## O vacancy near the amorphous Al2O3/amorphous SiO2 interface, 5.9 Å from interface 2 in a-SiO2, coordinated by 2 Si
HSE06 results
remark: one site in one model
total spin magnetic moment (q = 0): 0.00 μ_B
shortest Si-Si distance across the vacancy in charge state 0: 2.42 Å